Simulation summary

r2SCAN+U+rVV10 gives LaFeSnO5 (#2) a V/N of 13.6 Å^3/atom.